IrNi4Ti5 (space group P4/mmm), 193Ir Mössbauer parameters | r²SCAN | electric quadrupole splitting at the iridium nucleus: -0.97 mm/s | electric field gradient V_zz at Ir: -6.28 ×10²¹ V/m² | EFG asymmetry parameter η at the Ir site: 0.00
SnAl2AuBa (space group I4mm), 197Au Mössbauer parameters | r²SCAN | electric quadrupole splitting at the gold nucleus: 0.64 mm/s | electric field gradient V_zz at Au: 6.06 ×10²¹ V/m² | EFG asymmetry parameter η at the Au site: 0.00
ZnAu2AgCa2 (space group Ibam), 197Au Mössbauer parameters | r²SCAN | electric quadrupole splitting at the gold nucleus: -0.37 mm/s | electric field gradient V_zz at Au: -3.20 ×10²¹ V/m² | EFG asymmetry parameter η at the Au site: 0.72
In3Ir2Ti3 (space group P-62m), 193Ir Mössbauer parameters | r²SCAN | electric quadrupole splitting at the iridium nucleus: 1.70 mm/s | electric field gradient V_zz at Ir: 11.0 ×10²¹ V/m² | EFG asymmetry parameter η at the Ir site: 0.00
Au2Bi (space group I4/mmm), 197Au Mössbauer spectrum | r²SCAN | electric quadrupole splitting at the gold nucleus: 0.38 mm/s | electric field gradient V_zz at Au: 3.63 ×10²¹ V/m² | EFG asymmetry parameter η at the Au site: 0.00
SnGaAu2 (space group Pmmn), 197Au Mössbauer parameters | r²SCAN | electric quadrupole splitting at the gold nucleus: -1.40 mm/s | electric field gradient V_zz at Au: -13.2 ×10²¹ V/m² | EFG asymmetry parameter η at the Au site: 0.08
Au2Pd6Cr (space group P4_2/mnm), 197Au Mössbauer parameters | r²SCAN | electric quadrupole splitting at the gold nucleus: -0.56 mm/s | electric field gradient V_zz at Au: -5.24 ×10²¹ V/m² | EFG asymmetry parameter η at the Au site: 0.26
Sn2Au (space group I4/mcm), 197Au Mössbauer parameters | r²SCAN | electric quadrupole splitting at the gold nucleus: 0.79 mm/s | electric field gradient V_zz at Au: 7.42 ×10²¹ V/m² | EFG asymmetry parameter η at the Au site: 0.00
AuIr2B2 (space group I4/mmm), 193Ir Mössbauer parameters | r²SCAN | electric quadrupole splitting at the iridium nucleus: 1.47 mm/s | electric field gradient V_zz at Ir: 9.55 ×10²¹ V/m² | EFG asymmetry parameter η at the Ir site: 0.00
AuCs4Br7 (space group C2/m), 197Au Mössbauer parameters | r2SCAN+rVV10 | electric quadrupole splitting at the gold nucleus: -2.81 mm/s | electric field gradient V_zz at Au: -26.2 ×10²¹ V/m² | EFG asymmetry parameter η at the Au site: 0.27
AuTm2 (space group Pnma), 197Au Mössbauer parameters | r²SCAN | electric quadrupole splitting at the gold nucleus: 2.30 mm/s | electric field gradient V_zz at Au: 18.8 ×10²¹ V/m² | EFG asymmetry parameter η at the Au site: 0.99
Zr4AuC3 (space group P63/mmc), 197Au Mössbauer spectrum | r²SCAN | electric quadrupole splitting at the gold nucleus: -2.16 mm/s | electric field gradient V_zz at Au: -20.3 ×10²¹ V/m² | EFG asymmetry parameter η at the Au site: 0.00
AuCu (space group C2/m), 197Au Mössbauer parameters | r²SCAN | electric quadrupole splitting at the gold nucleus: 0.68 mm/s | electric field gradient V_zz at Au: 6.15 ×10²¹ V/m² | EFG asymmetry parameter η at the Au site: 0.54
AuCu2Pd (space group Pmmn), 197Au Mössbauer parameters | r²SCAN | electric quadrupole splitting at the gold nucleus: -0.54 mm/s | electric field gradient V_zz at Au: -5.11 ×10²¹ V/m² | EFG asymmetry parameter η at the Au site: 0.19
AuRuLa2 (space group P2/m), 197Au Mössbauer parameters | r²SCAN | electric quadrupole splitting at the gold nucleus: 0.40 mm/s | electric field gradient V_zz at Au: 3.44 ×10²¹ V/m² | EFG asymmetry parameter η at the Au site: 0.79
IrNiZr2 (space group P2_1/m), 193Ir Mössbauer parameters | r²SCAN | electric quadrupole splitting at the iridium nucleus: 3.84 mm/s | electric field gradient V_zz at Ir: 24.6 ×10²¹ V/m² | EFG asymmetry parameter η at the Ir site: 0.27